Simulation summary

PBEsol gives S-for-Ti substitution at the (011) twin boundary of C54-TiSi₂ (solute coverage 0.88 nm⁻², axes a < b < c) (remark: not checked against measurements) a minimum E_seg with respect to an equivalent bulk TiSi₂ site (negative if bound) of -0.76 eV.